Simulation summary

Formula	Symmetry	Functional	Remark	Result	observed
Co(10-10) (P6₃/mmc) on top of Zr₅Te₄(110) (I4/m)	-	r2SCAN+rVV10	-	work of separation 2.01 J/m²; shortest distance across 2.58 Å; contact potential 1.23 eV	-
Ga₂Zr₂O₇ on top of 4H-SiC	-	dielectric-dependent PBE0	a learned potential made the glass	computed insulator gap 5.65 eV	-
Zr(10-10) (P6₃/mmc)/HfO₂(001) (Pbca) Schottky contact	-	r2SCAN+rVV10 with HSE06 band edges	this method failed a lab check: a barrier's change between two metals on one substrate	electron barrier 1.42 eV; hole barrier 4.59 eV	-
Au(111) (Fm-3m)/ThSiO₄(110) (I4₁/amd) Schottky contact	-	r2SCAN+rVV10 with HSE06 band edges	this method failed a lab check: a barrier's change between two metals on one substrate	electron barrier 3.12 eV; hole barrier 3.68 eV	-
Pnma NaMgF3(010) on Pbcn Rh2O3(100), fit 2	-	r2SCAN+rVV10 with HSE06 band edges	-	valence offset (film less substrate) -3.66 eV; conduction offset (film less substrate) 3.39 eV	-
P-421m BaS3(100) on F-43m GaAs(111)B	-	r2SCAN+rVV10 with HSE06 band edges	-	valence offset (film less substrate) -1.28 eV; conduction offset (film less substrate) -0.129 eV	-
single-layer WSe₂ on a NiTe₂ electrode	-	r2SCAN+rVV10	-	unrelaxed work of separation 0.295 J/m²; spacing 3.56 Å; work function of the contact 4.66 eV; change of vacuum level on adding the sheet -0.109 eV	-
Pb₂ZrTiO₆(110) (I4mm) [perovskite (100)] on top of MgO(100) (Fm-3m)	-	r2SCAN+rVV10	-	work of separation 2.17 J/m²; shortest distance across 2.08 Å; interface dipole 0.287 eV	-
B impurity in Ni at T = 600 K	-	r2SCAN meta-GGA	-	free energy of segregation to grain boundaries -1.61 eV; segregation energy at the deepest site -1.83 eV; volume added per dissolved atom 8.06 Å³	-
Co	Fm-3m	r2SCAN meta-GGA	-	shear modulus 107 GPa; Young's modulus 276 GPa	Young's modulus 199.7 GPa (β (fcc), 298 K); Co (P63/mmc): shear modulus 79 GPa
RbN₃(100) (I4/mcm) on top of CaZn₂P₂(10-11) (P-3m1)	-	r2SCAN+rVV10 with HSE06 band edges	-	valence offset (film less substrate) -3.48 eV; conduction offset (film less substrate) 0.580 eV	-
Pmc21 ScAlN2(010) [wurtzite (10-10)] on Pnma Mg2SiO4(010), fit 2	-	r2SCAN+rVV10 with HSE06 band edges	-	valence offset (film less substrate) 2.97 eV; conduction offset (film less substrate) 0.399 eV	-
Fd-3m Si(110) on I-43d Th3Sb4(110)	-	r2SCAN+rVV10	-	work of separation 1.71 J/m²; shortest distance across 2.52 Å; interface dipole 0.671 eV	-
Si(111) (Fd-3m) on top of GeSb₂Te₄(0001) (R-3m)	-	r2SCAN+rVV10	-	work of separation 0.811 J/m²; shortest distance across 2.71 Å; interface dipole 0.880 eV	-
RbBr(100) (Fm-3m) on top of Gd₂Ti₂O₇(100) (Fd-3m)	-	r2SCAN+rVV10	-	work of separation 0.661 J/m²; shortest distance across 2.61 Å; interface dipole -1.04 eV	-
V₃Ge(100) (Pm-3n) on top of Cr₂AlC(0001) (P6₃/mmc)	-	r2SCAN+rVV10	-	work of separation 5.28 J/m²; shortest distance across 2.45 Å; contact potential -0.538 eV	-
MoP(10-10) (P-6m2) on top of W(100) (Im-3m), coincidence cell 3	-	r2SCAN+rVV10	-	work of separation 4.94 J/m²; shortest distance across 2.32 Å; contact potential 1.05 eV	-
MgPSe₃/ZrSeS vdW heterojunction	-	r2SCAN+rVV10 with HSE06 band edges	-	electron barrier from the lower sheet into the upper 1.29 eV	-
interface between Mo and BAs(001)	-	r2SCAN with HSE06 band edges	this method failed a lab check: a barrier's change between two contacts on one III–V crystal; this method failed a lab check: a barrier's change between two nitrides or other such compounds on Si or Ge	electron barrier 1.26 eV; hole barrier 0.501 eV	-
Ag(111) (Fm-3m) on top of WS₂(0001) (P6₃/mmc)	-	r2SCAN+rVV10	-	shortest distance across 2.85 Å; interface dipole 0.333 eV	-
Mg₂B	#164	r2SCAN meta-GGA	-	formation energy -0.07 eV per atom	-
Pnma Sb2S3(100) on I4/mmm Ba2PbO4(110)	-	r2SCAN+rVV10	-	work of separation 0.586 J/m²; shortest distance across 1.59 Å; interface dipole 0.383 eV	-
NbTe₄(110) (P4/mcc) on top of Ca₂ZnN₂(110) (I4/mmm)	-	r2SCAN+rVV10	this method failed a lab check: work of separation	work of separation 0.503 J/m²	-
WN(10-10) (P-6m2) on top of RhTe(10-10) (P6₃/mmc)	-	r2SCAN+rVV10	-	work of separation 0.530 J/m²; shortest distance across 3.01 Å; contact potential 0.481 eV	-
LaIn₀.₂₅Sc₀.₇₅O₃/BaTi₀.₇₅Sn₀.₂₅O₃ heterostructure (substrate: NdScO₃(001))	-	a dielectric-dependent hybrid + SOC	this method failed a lab check: barrier for electrons	electron barrier from the first layer into the second -2.90 eV	-
Fm-3m Al(110) on Pnma LaScO3(100)	-	r2SCAN+rVV10	this method failed a lab check: work of separation	work of separation 1.76 J/m²	-
Ba₂HfS₄(001) (I4/mmm) on top of Si(100) (Fd-3m)	-	r2SCAN+rVV10 with HSE06 band edges	-	valence offset (film less substrate) -2.02 eV; conduction offset (film less substrate) -1.51 eV	-
Ag(110) (Fm-3m) on top of ZnAl₂S₄(110) (Fd-3m)	-	r2SCAN+rVV10	-	shortest distance across 2.44 Å; interface dipole -0.545 eV	-
HfSiO₄ covered by Zn₃Sn	-	r2SCAN meta-GGA	a learned potential made the glass; this method failed a lab check: effective work function on HfO₂	effective work function 4.33 eV	-
Al₂O₃ covered by La₃Al	-	r2SCAN with HSE06 band edges	a learned potential made the glass; doubtful	hole barrier 5.00 eV	-
Co(0001) on AlF3(10−10) (rhombohedral trifluoride structure)	-	r2SCAN+rVV10 with HSE06 band edges	-	electron barrier 2.99 eV	-
Ti₅Te₄(110) (I4/m)/MgGeN₂(010) (Pna2₁) Schottky contact	-	r2SCAN+rVV10 with HSE06 band edges	this method failed a lab check: a barrier's change between two metals on one substrate	electron barrier 1.78 eV; hole barrier 2.38 eV	-